Calculated properties

Task: estimate the rev-vdW-DF2 result for an ordered monolayer of the carboxylic acid C12H25NO2 (R-COOH → RCOO* + ½ H2, R = 11-aminoundecyl) on (111) face of bare platinum (3.75 molecules per square nanometre, with 1 in the computational cell) (remark: this kind of calculation missed its lab check; such changes were mostly too negative).
Answer: Φ_coated − Φ_uncoated -2.85 eV

Q: What does rev-vdW-DF2 give for the reaction Cu(hfac)(cod)(g) + 2 Al(C2H5)3(g) → CuAl2(s) + cod(g) + 3/5 CHCCHCCF2(g) + 6 C2H4(g) + 2 CO(g) + 1/2 H2(g) + 24/5 HF(g) (cod: 1,5-cyclooctadiene, hfac: hexafluoroacetylacetonate) (remark: this method missed its lab check, putting depositions too far uphill)?
A: The reaction energy without zero-point or thermal corrections is 7.28 eV, the ΔG at 200 °C with each gas at 1 bar is -1.92 eV, the ΔG at 300 °C with each gas at 1 bar is -3.66 eV and the ΔG at 400 °C with each gas at 1 bar is -5.39 eV.

Task: estimate the HSE06 hybrid DFT result for Au on Si's site next to Sb on Si's site in diamond cubic Si [Fd-3m] (charge +1, spin 1/2, about Cs symmetry, nucleus: Si with 4 Si at 2.35 to 2.37 Å, 6.07 Å from the atom with the most spin, mean of 2 alike) (remark: the ground state is unsure).
Answer: Voronoi spin population of the atom 0.033 electrons, net s-electron spin within the atom's projector augmented-wave sphere 0.002 electrons, atomic p spin population ρp (PAW sphere) 0.013 electrons and Nd↑ − Nd↓ in the atom's PAW sphere 0.002 electrons

Q: What does r2SCAN on HSE06 geometries give for Si_B–V_N in BN [F-43m] (charge 0, spin 1, about C3v symmetry, nucleus: N with 4 B at 1.54 to 1.57 Å, 2.8 Å from the atom with the most spin, mean of 6 alike) (remark: the sign means little, as η is near 1)?
A: The e²Qq/h (¹⁴N) is 0.22 MHz.

Task: estimate the r2SCAN+rVV10//rev-vdW-DF2 result for SiH3 adsorbed on Ru/Si-terminated CsCl-type RuSi(110) precovered with 6.2 CO per nm² (supercell area of 0.97 nm²) (remark: the same calculation in rev-vdW-DF2 missed its lab check on clean surfaces).
Answer: formation energy w.r.t. SiH₄(g) + H₂(g) -1.24 eV and change in adsorption energy relative to the clean surface (positive = weaker binding) 0.22 eV

Task: estimate the r2SCAN+rVV10 result for the reaction GeH2(g) + H* → GeH3* (insertion in a surface bond) at a surface Sn atom next to Ge on H/Ge(001)-(2×1) (2.56 nm² supercell).
Answer: ZPE correction to the adsorption energy of the unreacted adsorbed state 0.09 eV and ZPE correction to the reaction energy, separated reactants → product 0.16 eV

Task: estimate the HSE06-D3(BJ)//r2SCAN+rVV10 result for the reaction Te(C2H5)2(g) → TeC2H5* + C2H5* (dissociative adsorption; TeC2H5 goes to the In atom and C2H5 to the As atom) at two bonded surface atoms (bare In and bare As) on clean InAs(110) (1.57 nm² cell) (remark: r2SCAN+rVV10 missed its lab check on barriers).
Answer: activation energy with respect to the adsorbed reactant 1.99 eV, transition-state energy relative to the separated reactants 0.38 eV and reverse barrier 2.23 eV

Q: What does r2SCAN with HSE06 band edges give for Siᵢ in ordered In₀.₅Al₀.₅P [P-4m2] (remark: a lower state may be missing; the guest may have taken a host atom's site; a charge may not be stable)?
A: The q_max (stable charge states) is 4 e.

Task: estimate the r2SCAN meta-GGA result for an In atom (bonded to 5 O; to 6 O without the defect; 2.72 Å from the defect) at interstitial H (charge -1; as H on metal; nearest metals In at 1.8 Å, Ga at 1.9 Å, Ga at 2.6 Å, In at 2.7 Å and Ga at 3.2 Å) in amorphous In-Ga oxide (In:Ga = 1:2) (remark: such values missed their lab check, which had only other elements; a learned potential made the glass; usually not the lowest form at this charge).
Answer: quadrupole coupling constant C_Q of ¹¹⁵In 261 MHz and EFG asymmetry parameter η 0.60

Task: estimate the r2SCAN meta-GGA result for Li_Zn–Si_Zn in wurtzite ZnO [P6₃mc] (charge +1, Cs symmetry, local vibrational mode: the 5th highest of 8 found about its light atoms, in a phonon gap) (remark: its lab check passed, but had no case like this; further local modes may be missing).
Answer: change in harmonic vibrational wavenumber on substituting ⁶Li for ⁷Li in the defect 3.1 cm⁻¹

Task: estimate the rev-vdW-DF2//r2SCAN+rVV10 result for H2O2 adsorbed on amorphous Al2O3 with 7.2 F per nm² (coverage 0.90 per nm², intact) (remark: not checked against measurements; one small patch, and a learned potential made the glass; the surface is metastable, as it has a lower form; a bond of the surface opens).
Answer: adsorbate binding energy Eb (more negative = stronger binding) -1.21 eV

Task: estimate the PW6B95-D3(BJ)//ωB97X-D3(BJ) result for the gas-phase insertion SiH(CH3)3 + SiF2 → CH3Si(CH3)2SiHF2 (remark: the same calculation in ωB97M-V missed its lab check on activation energies).
Answer: H(TS) − H(separated reactants) at 298 K on the singlet (S = 0) surface 82.9 kJ/mol

Task: estimate the HSE06 band edges on the r2SCAN+rVV10 line-up result for a wurtzite Al₀.₈₆B₀.₁₄N(0001) capacitor with Ti(0001) electrodes under short-circuit boundary conditions (8-cation-layer film, minority cations ordered in zigzag chains, hcp-Ti electrodes strained to the film lattice, monodomain) (remark: this method missed its lab check; an electrode reconstructed; an interface reacted).
Answer: electron barrier height for polarization directed away from the interface 1.72 eV, Schottky barrier for electrons ΦBn (P toward the contact) 1.72 eV, hole Schottky barrier height with polarization pointing away from the interface 3.78 eV and hole Schottky barrier height with polarization pointing toward the interface 3.78 eV

Q: What does harmonic transition-state theory on rev-vdW-DF2 give for the reaction Ru(Me-amd)2(CO)2* → Ru(CH3NC(CH3)NCH2)(Me-amd)(CO)2* + H* on Al-terminated RuAl(100) precovered with 2.5 CH3 per nm² (1.61 nm² cell, Me-amd: N,N'-dimethylacetamidinate) (remark: this method missed its lab check on clean surfaces' barriers; the barrier may be far too high, as the path may not begin at the reactant's lowest pose; any barrier to entering the layer is left out; may be too fast, as any rise to the separated fragments isn't counted)?
A: The log10 of the reactive sticking probability at 300 °C, assuming no blocking by the layer is 0.0.

Q: What does LAK on r2SCAN geometries give for an O atom (bonded to 2 Ga and 1 Zn; 3.72 Å from the defect) at interstitial H (charge -1; as a hydroxyl; nearest metals Ga at 2.4 Å, Ga at 2.4 Å, Ga at 2.6 Å, Ga at 2.9 Å and Ga at 3.0 Å) in non-crystalline Ga-Zn oxide of metal composition Ga:Zn = 2:1 (remark: such values missed their lab check; a learned potential made the glass; metals trap two of the electrons; includes a lasting rearrangement of the glass)?
A: The ¹⁷O quadrupole coupling constant (C_Q) is 5.39 MHz.

Task: estimate the RPBE//r2SCAN+rVV10 result for the reaction F* + H* → HF(g) (recombinative desorption) at two neighbouring top atoms (C-F and C-H) on diamond(111) surface, elsewhere covered by H (cell area 0.88 nm²) (remark: not checked against measurements; a structure isn't fully relaxed).
Answer: energy of the separated products relative to the initial state 3.02 eV

Task: estimate the HSE06-D3(BJ)//r2SCAN+rVV10 result for the etch step XeF2(g) → F (on 1 Si) + XeF (on 1 C) (XeF2 breaking its Xe-F bond) on unpassivated 4H-SiC(11-20) (1.07 nm² supercell) (remark: not checked against measurements).
Answer: reaction energy ΔEr from the isolated reactants to the product -4.25 eV

Task: estimate the HSE06 on r2SCAN geometries result for an O atom (bonded to 1 In and 2 Ga; 3.20 Å from the defect) at an O vacancy holding two H (charge 0; as two H on metals; the missing O was bonded to 3 Ga; nearest metals Ga at 2.1 Å, Ga at 2.3 Å, Ga at 2.9 Å, Zn at 3.0 Å and Ga at 3.2 Å) in amorphous In-Ga-Zn oxide (In:Ga:Zn = 1:4:1) (remark: such values missed their lab check; a learned potential made the glass; includes a lasting rearrangement of the glass).
Answer: ¹⁷O quadrupole coupling constant (C_Q) 6.13 MHz

Q: What does r2SCAN ΔSCF give for an added O atom (bonded to 3 Hf at 2.07 to 2.11 Å; 3.8 Å into the monoclinic HfO2(010) from the electrode's outer plane) at interstitial O (3.8 Å into the monoclinic HfO2(010) from the electrode's outer plane) in a stack of monoclinic HfO2(010) between Mo(110) electrodes with 5.6 more O per nm² (remark: atoms' shifts narrowly missed their lab check; one small model of the interface; includes a wider rearrangement of the stack; atoms move off their sites; the oxide's binding energies are probably too high)?
A: The O 1s CEBE (zero at EF, scale calibrated to one measured line) is 530.81 eV.

Task: estimate the r2SCAN with HSE06 band edges result for Re on Zr's site in ZrSiO4 [I41/amd] (remark: spin-orbit coupling matters here, and is left out; less sure for a partly filled d or f shell; the host's gap may be too narrow).
Answer: trap level Et − Ev (2+/3+) 1.06 eV, trap depth Ec − Et (2+/3+) 5.39 eV, trap level Et − Ev (+/2+) 2.13 eV, trap depth Ec − Et (+/2+) 4.32 eV, trap level Et − Ev (0/+) 3.16 eV and trap depth Ec − Et (0/+) 3.29 eV

Task: estimate the HSE06 hybrid DFT result for F_O–La_Zr in monoclinic ZrO₂ (charge +1, spin 1/2, on the O site with 3 Zr at a mean 2.09 Å, about C1 symmetry, nucleus: Zr with 7 O at 2.03 to 2.32 Å, 3.95 Å from the atom with the most spin) (remark: a lower, rearranged state exists; the isotropic part is numerically unsure by about 3 MHz; the isotropic part lacks core polarization).
Answer: ⁹¹Zr hyperfine interaction tensor eigenvalue closest to zero -2.54 MHz, A(⁹¹Zr) principal value (middle in magnitude) -2.62 MHz and ⁹¹Zr hyperfine interaction tensor eigenvalue of greatest magnitude -14.1 MHz

Task: estimate the HSE06 hybrid DFT result for Si_B–V_B in zinc-blende BAs (ground-state configuration in each charge state) (remark: the spin is unsure; not checked against measurements).
Answer: trap level Et − Ev (-/0) 0.77 eV, d(ET − EV)/dp, 0/-1 level -3 meV/GPa and rate of change with pressure of EC − ET for the (0/-1) level -4 meV/GPa

Task: estimate the RPBE result for the Ru monomer at an A step (square microfacet) on Re(0001) (remark: the same calculation in r2SCAN+rVV10 missed its lab check on metal adatoms).
Answer: Ead at the lower side of the step edge (isolated-atom reference, negative = stable) -6.434 eV

Task: estimate the RPBE ΔSCF on r2SCAN+rVV10 geometries result for a surface Ta atom (bonded to 10 Ta, and to B and Cl of the adsorbate; 0.1 Å above the adsorbate-free surface's top heavy atom; Ta-Ta 2.77 to 3.38 Å, Ta-adsorbate B 2.59 Å, Ta-adsorbate Cl 2.66 Å) beside reacted BCl3 (split into BCl (on Ta) and 2 × Cl (on Ta)) on clean (110) surface of tantalum (at a coverage of 0.81/nm²) (remark: its lab check passed, but had no case like this; other products may be lower).
Answer: binding energy of the Ta 4f7/2 photoemission line (zero at the Fermi level, calibrated using one measured line) 22.10 eV and ΔEB(Ta 4f7/2) relative to the substrate line 0.54 eV

Q: What does r2SCAN meta-GGA give for Ru dissolved in TaN [P-62m] (Δμi ≤ 0 and vacancy E_f ≥ 0 as the only bounds on the rich limits, no limits from other compounds) (remark: this method missed its lab check; may not be converged with the cell's size; this route is in doubt)?
A: The Ta-rich equilibrium activation enthalpy of diffusion via V_Ta, with its most stable site as the zero of energy is 6.31 eV and the activation energy for Ta-vacancy-mediated diffusion at equilibrium under N-rich conditions, referenced to the most stable site is 3.61 eV.

Task: estimate the r2SCAN meta-GGA result for Zn_Ga at the Ga core of the perfect 60° dislocation in GaAs [F-43m] (Burgers vector 1/2⟨110⟩, line along ⟨110⟩, glide plane (111), core structure: glide set, with a 5/7 ring and a single period, one defect per 16.0 Å of line).
Answer: nearest-neighbour distance of Zn in the bulk, charge state -1 2.43 angstrom and Lowdin charge of Zn, bulk defect in charge state -1 1.26 e

Q: What does PW6B95-D3(BJ)//ωB97X-D3(BJ) give for the reactant complex of the gas-phase protolysis BBr3 + H2O2 → BBr2OOH + HBr (singlet) (remark: not checked against measurements)?
A: The enthalpy relative to the separated reactants at 298 K is -29.5 kJ/mol.

Task: estimate the HSE06 hybrid DFT result for C_Si–Hf_Si in low quartz (SiO₂) (ground-state configuration in each charge state) (remark: not checked against measurements).
Answer: trap level Et − Ev (0/+) 1.21 eV, d(ET − EV)/dp, +1/0 level -135 meV/GPa and rate of change with pressure of EC − ET for the (+1/0) level 240 meV/GPa

Task: estimate the ωB97X-D3(BJ) result for the gas-phase addition Mo((CH3)3CN)2(N(CH3)2)2 + SiH4 → MoH(SiH3NC(CH3)3)((CH3)3CN)(N(CH3)2)2.
Answer: separation in the product of the silicon and hydrogen atoms whose bond was cleaved 3.64 angstrom, residual Si···H Mayer bond order in the product after cleavage of that bond 0.00, length of the newly formed Mo–H bond in the product 1.68 angstrom, BO_Mayer(Mo–H) of the new bond in the product 0.91, length of the newly formed Si–N bond in the product 1.78 angstrom and BO_Mayer(Si–N) of the new bond in the product 0.87

Task: estimate the r2SCAN meta-GGA result for CdS [P6₃mc] (wurtzite, (0001)[2-1-10] shear, all other stress components relaxed).
Answer: normal strain εn across the shear plane at γ = 21% -0.1 %, normal strain εn across the shear plane at γ = 24.5% -0.4 %, normal strain εn across the shear plane at γ = 28% -0.7 %, normal strain εn across the shear plane at γ = 29.8% -0.8 % and normal strain εn across the shear plane at γ = 31.5% -1.1 %

Q: What does HSE06 hybrid DFT give for gallium vacancy near the heterointerface of pseudomorphic Al₀.₂₅Ga₀.₇₅N grown on GaN(0001) (6.1 Å inside Al₀.₂₅Ga₀.₇₅N, measured from interface 2 with the N-polar (000-1) face of GaN, bonded to 4 N) (remark: one site in one model; the defect moves or rebonds away from this site; includes a wider rearrangement of the stack; not converged with the cell's size; this method missed its lab check)?
A: The Hubbard U of the defect level, U_eff, with q = +3 as the middle charge state is 0.99 eV.

Task: estimate the HISS result for an interfacial Si dangling bond (C₃ back-bonds) at nitrided SiO₂ on polar 4H-SiC (0.7 Å into the 4H-SiC from interface 1, the Si face, (0001), of 4H-SiC against nitrided SiO2, total charge 0, reaction: Si-H + NH3 → Si-NH2 + H2) (remark: one path at one site in one model; an end point may not be fully relaxed; the path dips below its start; not checked against measurements).
Answer: forward energy barrier 0.72 eV and energy of reaction (final minus initial state) 0.39 eV